1. the aqueous oxidation of the Si-As bond of SiF3-AsH2 (a cluster model of arsenic-doped silicon) by H2O2, 3 further explicit waters, etchant at 1 mol/L, multistep oxidation: PBE0-D3(BJ)/SMD//B3LYP-D4 (remark: this method missed its lab check) reactant-complex free energy at 25 °C, referenced to the free reactants 36.7 kJ mol⁻¹, ΔG$_{TS1}$ referenced to the separate reactants (Si–O bond making and H transfer, T = 25 °C) 38.1 kJ mol⁻¹, Gibbs free energy of the intermediate (adduct) relative to the separated reactants at 25 °C 31.9 kJ mol⁻¹, Gibbs free energy of TS2 (As–O bond formation, Si–As and O–O bond cleavage, H transfer) relative to the separated reactants at 25 °C 56.0 kJ mol⁻¹, G(product complex) − G(separated reactants) at 25 °C -363.7 kJ mol⁻¹
2. exchange reaction WH$_{3}$F$_{3}$(g) + BH$_{3}$(g) → WH$_{4}$F$_{2}$(g) + BH$_{2}$F(g): ωB97M-V//ωB97X-D3(BJ) (remark: not checked against measurements) Δ$_{r}$H(298 K) -26.3 kJ mol⁻¹, reaction Gibbs energy Δ$_{r}$G at 100 °C and 1 bar -28.7 kJ mol⁻¹, reaction Gibbs energy Δ$_{r}$G at 200 °C and 1 bar -29.2 kJ mol⁻¹, reaction Gibbs energy Δ$_{r}$G at 300 °C and 1 bar -29.6 kJ mol⁻¹, reaction Gibbs energy Δ$_{r}$G at 400 °C and 1 bar -29.8 kJ mol⁻¹
3. sapphire (Al$_{2}$O$_{3}$), hafnium–lanthanum defect pair (Hf$_\text{Al}$–La$_\text{Al}$), charge +1, atom: Hf with 6 O at 2.01 to 2.07 Å, part of the defect: DFT-r2SCAN ground-state Bader charge of Hf 2.61 e
4. Si, zinc–copper defect pair (Zn$_\text{Si}$–Cu$_\text{i}$), M$_{tot}$ = 1 μ_B at q = 0, M$_{tot}$ = 0 μ_B at q = -1: DFT-r2SCAN (remark: other motions may carry the capture; such barriers missed their lab check, and real ones can be far lower) non-radiative hole-capture barrier by Marcus theory, starting from charge state -1 0.18 eV
5. cubic ordered In$_{0.25}$Al$_{0.75}$As (space group P$\bar{4}$3m), substitutional iridium impurity at the aluminum site, ordered alloy, under the most favorable growth conditions for the defect, Δμ_Ir = -1.11 eV and Δμ_Al = -0.96 eV relative to the elemental phases: r2SCAN with HSE06 band edges (remark: not checked against measurements) defect formation energy with E$_{F}$ halfway between the VBM and CBM 3.06 eV
6. gas-phase transition state of MoBr$_{4}$ + SiH$_{3}$N(CH$_{3}$)$_{2}$ -> Mo(N(CH$_{3}$)$_{2}$)Br$_{3}$ + SiH$_{3}$Br (ligand exchange), on the triplet surface: ωB97X-D3(BJ) imaginary frequency ν‡ (absolute value) 103 1/cm, overall charge on the first reactant's atoms by Hirshfeld (stockholder) partitioning -0.03 e, net spin population (α − β) on the first reactant moiety 1.92
7. gas-phase dissociative electron attachment e⁻ + SbMe2(OiPr) → SbMe2⁻ + OiPr: CCSD(T)//ωB97X-D3(BJ) (remark: not checked against measurements) 0 K thermochemical threshold energy 2.25 eV
8. Cu substituting for Si at the Σ9 (221)[1$\bar{1}$0] symmetric tilt grain boundary in fluorite CoSi$_{2}$, 1 solute atom per 1.27 nm²: DFT-r2SCAN (remark: not checked against measurements) solute-induced change in the work of separation per solute atom in the Rice-Wang model, lowest-energy site on either fracture surface (negative = embrittling) -0.08 eV, ΔW$_{sep}$ (solute at its lowest-energy fracture-surface site) -0.01 J m-2, surface segregation energy from a substitutional site in bulk CoSi$_{2}$, solute at its most stable site on either fracture surface (negative if bound) -0.69 eV
9. a shorted capacitor of wurtzite Al0.86B0.14N (0001) between W(111) electrodes, 8 cation planes thick, ordered alloy with zigzag chains of the rarer cation, bcc W strained to fit the film, abrupt single-domain model, at the interface that the polarization points away from: r2SCAN+rVV10 (remark: not checked against measurements) interfacial Al–W contact density (Al in the film, W in the electrode) 16.1 per nm², d$_{min}$(Al_film–W_electrode) 2.85 Å, average Al(film)–W(electrode) contact distance 2.98 Å
10. gas-phase dissociative ionization e⁻ + TiCl3(hfac) → TiCl2(hfac) + Cl⁺ + 2 e⁻, hfac: hexafluoroacetylacetonato: PBE0-D3(BJ)//ωB97X-D3(BJ) (remark: not checked against measurements) 0 K thermochemical threshold energy 15.88 eV
11. OH-terminated m-HfO$_{2}$($\bar{1}$11) (terminal OH: 2.3 nm⁻², bridging OH: 2.3 nm⁻²), C atom (bonded to 3 H and C; one of 3 alike) of intact adsorbed dicobalt hexacarbonyl tert-butylacetylene, adsorption density 0.76 nm⁻²: r2SCAN ΔSCF on r2SCAN+rVV10 geometries (remark: not checked against measurements; less sure, as electrons probably drifted into a level that the hole pulls down) core-level C 1s binding-energy shift (relative to C bonded to 3 H and C in gaseous CCTBA) -0.04 eV, final-state (screening) part of the C 1s shift (relative to C bonded to 3 H and C in gaseous CCTBA) -0.63 eV
12. gas-phase ligand exchange Ru(CH$_{2}$CHCH$_{2}$)$_{2}$(cod) + SiH$_{2}$Cl$_{2}$ → Ru(CH$_{2}$CHCH$_{2}$)(cod)Cl + SiH$_{2}$ClCH$_{2}$CHCH$_{2}$, cod: 1,5-cyclooctadiene: transition-state theory with Eckart tunneling on ωB97M-V//ωB97X-D3(BJ) (remark: not checked against measurements; part of the path wasn't followed, so the barrier may be higher) base-10 logarithm of the limiting high-pressure rate constant k$_{∞}$ in cm³ molecule⁻¹ s⁻¹ at 100 °C -34.6, base-10 logarithm of the limiting high-pressure rate constant k$_{∞}$ in cm³ molecule⁻¹ s⁻¹ at 200 °C -30.5, base-10 logarithm of the limiting high-pressure rate constant k$_{∞}$ in cm³ molecule⁻¹ s⁻¹ at 300 °C -27.8, base-10 logarithm of the limiting high-pressure rate constant k$_{∞}$ in cm³ molecule⁻¹ s⁻¹ at 400 °C -25.8
13. non-crystalline In–Ga–Zn oxide with [In]:[Ga]:[Zn] = 10:1:1, Zn atom (neighbours O at 1.91, 2.02, 2.06, 2.17 and 2.30 Å; nearest metal In at 3.16 Å), defect-free, melt-quenched sample 5: DFT-r2SCAN (remark: not checked against measurements; a learned potential made the glass) Zn 1s BE shift (initial state only) vs. mean Zn BE of the defect-free film -0.26 eV
14. α-cristobalite SiO$_{2}$(101) surface with 4.9 NH$_{2}$ groups per nm², C atom (in C4H10AlO; bonded to 3 H and Al) of the adsorbed product of the step N-H* + AlMe2(OiPr) → N-AlMe(OiPr)* + CH4, adsorption density 0.61 nm⁻²: r2SCAN+rVV10 (remark: one of several forms of this termination; the surface is metastable, as it has a lower form; the product may have lower forms) length of the C–H bond 1.10 Å, length of the C–Al bond 1.96 Å, vertical distance above the highest heavy atom of the adsorbate-free surface 2.0 Å
15. non-crystalline In–Ga–Zn oxide with [In]:[Ga]:[Zn] = 2:1:2, O atom (bonded to 1 In and 3 Zn; 3.59 Å from the defect) at an O vacancy (charge +2; the missing O was bonded to 1 In, 1 Ga and 1 Zn; nearest metals Zn at 2.7 Å, Zn at 2.7 Å, Ga at 2.8 Å, In at 3.1 Å and Ga at 3.6 Å): DFT-r2SCAN (remark: not checked against measurements; a learned potential made the glass; includes a lasting rearrangement of the glass; without the cell's charged background, about 0.2 eV higher per unit of positive charge; with the core hole its sign may differ) O 1s BE shift (initial state only) vs. mean O BE of the defect-free film 0.07 eV, initial-state contribution to the O 1s binding energy shift, referenced to the same atom with no defect present -0.04 eV
16. reaction Ir(C2H4)2(Cp)* → Ir(C2H4)2* + (Cp)* on Ir(211) precovered with 7.7 O per nm², surface cell area 1.82 nm²: rev-vdW-DF2 (remark: this method missed its lab check on clean surfaces' barriers; the barrier may be too high, as the path starts above the reactants' lowest state; a lower path may have been missed; DFT didn't follow the whole path) activation energy from the adsorbed reactant 1.28 eV
17. Cu replacing Co at the commensurate interface of B20 CoSi(001) with O-terminated α-quartz SiO$_{2}$(0001), 1 solute per 1.54 nm², 8:7 surface unit cell match, twist angle 0°, SiO$_{2}$ strain 2.9% and 1.8%: DFT-PBEsol (remark: the same calculation in r2SCAN missed its lab check; an idealized interface, with no sites tried inside the SiO2; the partner has distorted; the host has moments that may be an artifact; the interface was relaxed in a higher electronic state; the fracture surfaces are metastable; the conductor would break within itself first; the bare oxygen-rich face may have a lower form) solute-induced change in the work of separation per solute atom in the Rice-Wang model, solute on the CoSi side after fracture (negative = embrittling) -0.28 eV
18. pristine Cu(110), ordered monolayer of the phosphonic acid C8H19O3P (R-PO(OH)2 → RPO3H* + ½ H2, R = octyl), Γ = 3.19 molecules nm⁻², 2/cell: rev-vdW-DF2 (remark: this kind of calculation missed its lab check; such changes were mostly too negative; a thicker slab binds a little more weakly) work function shift relative to the uncoated surface -1.14 eV
19. extra Ir atom in ordinary-density amorphous SiO$_{2}$ built by bond switching, E$_{F}$ halfway between the valence and conduction band edges: HSE06 on r2SCAN geometries (remark: not checked against measurements; the glass is a bond-switching model) preferred charge state 0.00 e
20. shorted MIM capacitor with a wurtzite AlN(0001) dielectric and Pt(111) electrodes, 8 cation planes thick, fcc Pt strained to fit the film, abrupt single-domain model, with 1 N removed and 1 O added for each outermost cation at its top interface, polarized toward the top interface: PBEsol on r2SCAN+rVV10 geometries (remark: not checked against measurements; an electrode reconstructed) through-thickness electric field in the film (positive along P, negative against it) -13.6 MV/cm
21. (Ca, Sn)-codoped GaN in the rocksalt structure (8.33% and 8.33% of cation sites, respectively), zero stress, one Ga$_{40}$Ca$_{4}$Sn$_{4}$N$_{48}$ special quasirandom structure (SQS): r2SCAN+rVV10 (remark: this method missed its lab check) energy above the wurtzite phase 657.3 meV per formula unit
22. interstitial fluorine at the Σ3 symmetric tilt grain boundary with (111) boundary plane and [1$\bar{1}$0] tilt axis in fluorite NiSi$_{2}$, optimal segregation site, A = 0.88 nm² per solute atom: DFT-r2SCAN d$_{min}$(F-Si) at the F solute 1.72 Å, QTAIM charge of the F solute -0.99 e, Voronoi volume of the F solute 19.8 Å³
23. Y,Gd-codoped polar orthorhombic (Pca2_1) ZrO$_{2}$ with Y on 3.12% and Gd on 3.12% of the cation sites and compensating vacancies on 1.56% of the O sites, σ = 0, Zr$_{30}$YGdO$_{63}$ SQS (one configuration), lowest path found for P reversal of 32 f.u., no constraint on the path: DFT-PBEsol (remark: not checked against measurements) barrier height for polarization switching 28.4 meV per formula unit
24. non-crystalline In–Ga–Zn oxide with [In]:[Ga]:[Zn] = 1:4:1, In atom (bonded to 5 O; 3.81 Å from the defect) at interstitial H (charge -1; as a hydroxyl; nearest metals Ga at 2.4 Å, Ga at 2.5 Å, In at 2.5 Å, Ga at 3.3 Å and Ga at 3.5 Å): HSE06 on r2SCAN geometries (remark: such values missed their lab check, which had only other elements; a learned potential made the glass; the structure isn't a minimum in HSE06; metals trap two of the electrons, and in HSE06 such forms are almost never as stable as charge +1; includes a lasting rearrangement of the glass; the sign means little, as η is near 1) ¹¹⁵In NMR quadrupolar coupling parameter C_Q 176 MHz
25. cubic ordered In$_{0.25}$Al$_{0.75}$P (space group P$\bar{4}$3m), substitutional niobium impurity at the indium site, ordered alloy: DFT-HSE06 (remark: less sure for a partly filled d or f shell; the host's gap may be too narrow) (+/2+) double donor level above the valence band 0.30 eV, (+/2+) double donor level below the conduction band 2.10 eV, (0/+) donor level above the valence band 0.92 eV, (0/+) donor level below the conduction band 1.48 eV
26. non-crystalline Ga-Zn oxide of metal composition Ga:Zn = 5:1, Zn atom (bonded to 5 O; 2.37 Å from the defect) at interstitial H (charge +1; as a hydroxyl; nearest metals Ga at 2.3 Å, Zn at 2.4 Å, Zn at 2.8 Å, Ga at 3.0 Å and Ga at 3.3 Å): DFT-r2SCAN (remark: such values missed their lab check; a learned potential made the glass) ⁶⁷Zn quadrupolar coupling constant C_Q -6.7 MHz, η$_{Q}$ 0.47
27. surface step Al(CH3)2(C5H5)* → Al(CH3)(C5H5)* + CH$_{3}$* on NiAl(110), Al/Ni-terminated: harmonic transition-state theory on r2SCAN+rVV10//rev-vdW-DF2 (remark: the same calculation in rev-vdW-DF2 missed its lab check on barriers; an adsorbate's ring lies on the surface, and has nearly left its metal) log10 k$_{f}$(200 °C) in s⁻¹ 6.4, log10 k$_{f}$(300 °C) in s⁻¹ 7.6, log10 k$_{f}$(400 °C) in s⁻¹ 8.5
28. hexagonal La2O3 (space group P-3m1), interstitial O next to interstitial O, charge -1, spin 1/2, about C1 symmetry, nucleus: O with 1 O at 1.44 Å and 4 La at 2.47 to 3.11 Å, part of the defect, 5.64 Å from the atom with the most spin: PBEsol on HSE06 geometries (remark: this charge is never the stable one) isotropic hyperfine parameter a for ¹⁷O 0.01 MHz, uniaxial hyperfine constant b of the oxygen-17 nucleus (A∥ = a + 2b) -0.53 MHz, electric quadrupole interaction constant eQV_zz/h of O-17 -16.9 MHz, net unpaired spin inside the atomic Voronoi polyhedron 0.002 electrons
29. non-crystalline In-Zn oxide of metal composition In:Zn = 5:1, In atom (bonded to 5 O; 3.07 Å from the defect) at interstitial H (charge -1; as a hydroxyl; nearest metals Zn at 2.5 Å, Zn at 2.7 Å, In at 2.8 Å, In at 2.8 Å and In at 2.9 Å): LAK on r2SCAN geometries (remark: such values missed their lab check, which had only other elements; a learned potential made the glass; it may ionize in a larger cell; metals trap two of the electrons, and in HSE06 such forms are almost never as stable as charge +1) ¹¹⁵In NMR quadrupolar coupling parameter C_Q 206 MHz
30. V_O + N near the interface of a-HfO$_{2}$ on a-SiO$_{2}$ (model 2), 1.0 angstroms inside the HfO$_{2}$ (amorphous) from interface 1: HISS (remark: one site in one model; a metastable level in HSE06; includes a wider rearrangement of the stack; an unsure charge correction; the same calculation in HSE06 missed its lab check) trap energy E$_{T}$ − E$_{V}$ for the +4/+3 transition, with respect to the a-HfO$_{2}$ valence band 2.68 eV
31. amorphous In-Ga-Zn oxide (In:Ga:Zn = 2:1:3), In atom (bonded to 5 O; 2.51 Å from the defect) (the lower in coupling of 2 such) at interstitial H (charge -1; as H on metal; nearest metals In at 1.9 Å, In at 2.5 Å, In at 2.5 Å, Zn at 2.5 Å and Ga at 2.7 Å): HSE06 on r2SCAN geometries (remark: such values missed their lab check, which had only other elements; a learned potential made the glass; usually not the lowest form at this charge; the sign means little, as η is near 1) ¹¹⁵In NMR quadrupolar coupling parameter C_Q -109 MHz
32. non-crystalline Ga-Zn oxide of metal composition Ga:Zn = 1:5, Zn atom (bonded to 5 O; to 4 O without the defect; 2.49 Å from the defect) at interstitial H (charge +1; as a hydroxyl; nearest metals Zn at 2.5 Å, Zn at 2.5 Å, Ga at 2.7 Å, Zn at 2.9 Å and Zn at 3.3 Å): LAK on r2SCAN geometries (remark: such values missed their lab check; a learned potential made the glass) ⁶⁷Zn quadrupolar coupling constant C_Q -18.1 MHz